Calculated properties

Calculations on indium oxybromide/germanium monosulfide bilayer with r2SCAN+rVV10 with HSE06 band edges yield a CBO (top layer relative to the bottom layer) of -1.20 eV.
Calculations on cobalt disilicide (111)/lutetium niobate (110), coincidence cell 3 with r2SCAN+rVV10 yield a minimum atom–atom distance between film and substrate of 1.75 angstrom and a dipole-induced potential shift at the interface of 2.46 eV.
With a dielectric-dependent hybrid with spin–orbit coupling, we obtain for the β-Al0.25Ga1.75O3/β-Ga2O3 interface on a (010) β-Ga2O3 substrate a CBO (second layer relative to the first layer) of -0.221 eV, a calculated band gap Eg of the first layer of 5.24 eV and a calculated band gap Eg of the second layer of 5.04 eV.
Calculations on a (101) slab of La2GeAs in Cmcm with DFT-r2SCAN yield a work function Φ of 3.08 eV.
Calculations on hafnium(0001)/monoclinic molybdenum ditelluride (001) with r2SCAN+rVV10 yield a work of separation W_sep of 1.76 J/m², a minimum atom–atom distance between film and substrate of 2.74 angstrom and a contact potential of -0.0634 eV.
With r2SCAN+rVV10, we obtain for magnesium fluoride (101)/palladium tetrafluoride (010) a minimum atom–atom distance between film and substrate of 1.93 angstrom.
With r2SCAN+rVV10, we obtain for the N-ended ε-TaN-structured tantalum nitride (11−21)–potassium(110) interface a work of separation W_sep of 1.21 J/m², an adhesion energy Wad (capped at twice the metal's surface energy) of 0.265 J/m², a wetting angle of 0 deg and an interlayer distance at the interface of 1.41 angstrom.
Calculations on Sr3As4(110)/Mg2NF(001) with r2SCAN+rVV10 with HSE06 band edges yield a VBO (film relative to the substrate) of 1.03 eV and a CBO (film relative to the substrate) of -1.51 eV.